According to PBEsol, orthorhombic ordered Zr2Ta0.5Nb0.5MoN4 in Fmm2 (+2% biaxial strain in the (001) plane) has a volume of 11 Å³ per atom.
At the LDA level, tetragonal Al2NP in P4/mmm shows an electronic DOS in a window of about ±0.2 eV centered on the Fermi energy of 0.142 states/eV per atom.
At the PBEsol level, trigonal ordered Mg0.75Hg0.25S0.25Te0.75 in P3m1 shows a reciprocal of the direction-averaged inverse hole effective mass of 0.205 m_e.
According to rSCAN, Ga3Al3P5As in P3m1 (+0.5% biaxial strain in the (0001) plane) has an average electron effective mass of 0.32 m_e.